yttrium scandium aluminum oxide (YScAl$_2$O$_6$) in Pmn2$_1$, #31 by LDA (remark: doubtful: it includes the strain energy of another functional's geometry) → enthalpy of mixing ΔH$_{mix}$ from the Pnma end members ScAlO$_3$ and YAlO$_3$ 14.43 meV per atom